Simulation summary

Calculations on an atomically thin sheet of Ge2 S1 Se1 with DFT-PBEsol yield a conduction band minimum below the vacuum level of 3.4 eV.